Computed values

At the the study of a defect in HSE06 (with r2SCAN's lattice and size correction) level, Sr-site Ga (GaSr) in ordered Ba0.25Sr0.75TiO3 (space group I4mm, no. 107) shows a defect's donor level by HSE06, below the conduction-band bottom of 0.71 eV, a defect's acceptor level by HSE06, above the valence-band top of 2.75 eV and a defect's deepest level by HSE06, from the nearer band edge of 0.71 eV. At the the study of a defect in HSE06 (with r2SCAN's lattice and size correction) level, Mn on V's site in tetragonal LaVO4 (space group I41/amd) shows a defect's donor level by HSE06, below the conduction-band bottom of 3.41 eV, a defect's acceptor level by HSE06, above the valence-band top of 2.93 eV and a defect's deepest level by HSE06, from the nearer band edge of 1.75 eV. According to the study of a defect in HSE06 (with r2SCAN's lattice and size correction), Sn-site S (SSn) in Ba4Sn3O10 (space group Cmce, no. 64) has a defect's donor level by HSE06, below the conduction-band bottom of 2.10 eV and a defect's deepest level by HSE06, from the nearer band edge of 2.10 eV. At the a hydrogen-like model (on r2SCAN's band mass) level, Y-site Zr (ZrY) in YSc5N6 (space group C2/m, no. 12) (remark: a hydrogen-like estimate) shows a defect's donor level by HSE06, below the conduction-band bottom of 0.00 eV and a defect's deepest level by HSE06, from the nearer band edge of 0.00 eV. According to the study of a defect in HSE06 (with r2SCAN+rVV10's lattice and size correction), In on the Se site (InSe) in β-InSe (space group P63/mmc, no. 194) has a defect's donor level by HSE06, below the conduction-band bottom of 0.30 eV and a defect's deepest level by HSE06, from the nearer band edge of 0.30 eV. According to the study of a defect in HSE06 (with r2SCAN's lattice and size correction), Ca-site Mo (MoCa) in rock-salt CaO has a defect's donor level by HSE06, below the conduction-band bottom of 0.78 eV, a defect's acceptor level by HSE06, above the valence-band top of 4.84 eV and a defect's deepest level by HSE06, from the nearer band edge of 2.52 eV. According to a hydrogen-like model (on r2SCAN's band mass), H in an interstitial position (H(i)) in rock-salt ZnO (space group Fm-3m, no. 225) (remark: a hydrogen-like estimate) has a defect's donor level by HSE06, below the conduction-band bottom of 0.01 eV and a defect's deepest level by HSE06, from the nearer band edge of 0.01 eV. According to the study of a defect in HSE06 (with r2SCAN+rVV10's lattice and size correction), Se on the As site (SeAs) in SbAsSe3 (space group Pnma, no. 62) has a defect's donor level by HSE06, below the conduction-band bottom of 0.46 eV, a defect's acceptor level by HSE06, above the valence-band top of 0.53 eV and a defect's deepest level by HSE06, from the nearer band edge of 0.46 eV. According to the study of a defect in HSE06 (on r2SCAN's structures), O vacancy in La2ZnO4 (space group Pnma) has a defect's donor level by HSE06, below the conduction-band bottom of 1.53 eV and a defect's deepest level by HSE06, from the nearer band edge of 1.87 eV. According to a hydrogen-like model (on r2SCAN's band mass), Cd-site Bi (BiCd) in Cd2OTe (space group I-42d, no. 122) (remark: a hydrogen-like estimate) has a defect's donor level by HSE06, below the conduction-band bottom of 0.00 eV. At the the study of a defect in HSE06 (with r2SCAN's lattice and size correction) level, P in an interstitial position (P(i)) in Tm2TiO5 (space group Pnma, no. 62) (remark: 4f levels left out) shows a defect's donor level by HSE06, below the conduction-band bottom of 1.71 eV, a defect's acceptor level by HSE06, above the valence-band top of 3.55 eV and a defect's deepest level by HSE06, from the nearer band edge of 2.54 eV. According to a hydrogen-like model (on r2SCAN's band mass), Bi on Cd's site in Cd2OS (space group I-42d) (remark: a hydrogen-like estimate) has a defect's donor level by HSE06, below the conduction-band bottom of 0.01 eV and a defect's deepest level by HSE06, from the nearer band edge of 0.01 eV. According to the study of a defect in HSE06 (with r2SCAN's lattice and size correction), Bi-site In (InBi) in Bi2MgO4 (space group C2/m, no. 12) has a defect's donor level by HSE06, below the conduction-band bottom of 2.78 eV, a defect's acceptor level by HSE06, above the valence-band top of 2.94 eV and a defect's deepest level by HSE06, from the nearer band edge of 0.53 eV. At the the study of a defect in HSE06 (in r2SCAN's lattice) level, Mg-site Fe (FeMg) in trirutile-type MgTa2O6 shows a defect's donor level by HSE06, below the conduction-band bottom of 2.05 eV, a defect's acceptor level by HSE06, above the valence-band top of 4.39 eV and a defect's deepest level by HSE06, from the nearer band edge of 2.05 eV. According to a hydrogen-like model (on r2SCAN's band mass), Lu-site Nb (NbLu) in LuBiO4 (space group P2/c, no. 13) (remark: a hydrogen-like estimate) has a defect's donor level by HSE06, below the conduction-band bottom of 0.00 eV and a defect's deepest level by HSE06, from the nearer band edge of 0.01 eV. At the the study of a defect in HSE06 (with r2SCAN's lattice and size correction) level, Zn in an interstitial position (Zn(i)) in Ag3AsS4 (space group Pmn21, no. 31) shows a defect's donor level by HSE06, below the conduction-band bottom of 0.75 eV and a defect's deepest level by HSE06, from the nearer band edge of 0.75 eV. At the a hydrogen-like model (on r2SCAN+rVV10's band mass) level, S-site Cl (ClS) in TiS2 (space group R-3m, no. 166) (remark: a hydrogen-like estimate) shows a defect's donor level by HSE06, below the conduction-band bottom of 0.00 eV and a defect's deepest level by HSE06, from the nearer band edge of 0.00 eV. At the the study of a defect in HSE06 (with r2SCAN+rVV10's lattice and size correction) level, interstitial F in In4Te3 (space group Pnnm) shows a defect's donor level by HSE06, below the conduction-band bottom of 0.06 eV, a defect's acceptor level by HSE06, above the valence-band top of 0.46 eV and a defect's deepest level by HSE06, from the nearer band edge of 0.06 eV. According to the study of a defect in HSE06 (with r2SCAN+rVV10's lattice and size correction), Co on Sn's site in 4H-SnS2 (space group P63mc) has a defect's donor level by HSE06, below the conduction-band bottom of 1.20 eV, a defect's acceptor level by HSE06, above the valence-band top of 1.02 eV and a defect's deepest level by HSE06, from the nearer band edge of 1.02 eV. According to the study of a defect in HSE06 (with r2SCAN's lattice and size correction), Co in an interstitial position (Co(i)) in scheelite-type ScVO4 (space group I41/a, no. 88) has a defect's donor level by HSE06, below the conduction-band bottom of 1.46 eV, a defect's acceptor level by HSE06, above the valence-band top of 2.85 eV and a defect's deepest level by HSE06, from the nearer band edge of 2.04 eV. At the a hydrogen-like model (on r2SCAN+rVV10's band mass) level, Ba-site Lu (LuBa) in Ba4Bi2O (space group I4mm, no. 107) (remark: a hydrogen-like estimate) shows a defect's donor level by HSE06, below the conduction-band bottom of 0.01 eV and a defect's deepest level by HSE06, from the nearer band edge of 0.01 eV. According to a hydrogen-like model (on r2SCAN's band mass), Zn-site Ga (GaZn) in ordered ZnGe0.5Si0.5N2 (space group P21, no. 4) (remark: a hydrogen-like estimate) has a defect's donor level by HSE06, below the conduction-band bottom of 0.04 eV and a defect's deepest level by HSE06, from the nearer band edge of 0.04 eV. At the the study of a defect in HSE06 (with r2SCAN's lattice and size correction) level, Fe in an interstitial position (Fe(i)) in Bi2O2(SO4) (space group C2/c, no. 15) shows a defect's donor level by HSE06, below the conduction-band bottom of 1.12 eV, a defect's acceptor level by HSE06, above the valence-band top of 3.42 eV and a defect's deepest level by HSE06, from the nearer band edge of 1.12 eV. According to a hydrogen-like model (on r2SCAN+rVV10's band mass), As-site Te (TeAs) in ordered CdSn0.5Si0.5As2 (space group I-4, no. 82) (remark: a hydrogen-like estimate) has a defect's donor level by HSE06, below the conduction-band bottom of 0.00 eV and a defect's deepest level by HSE06, from the nearer band edge of 0.00 eV.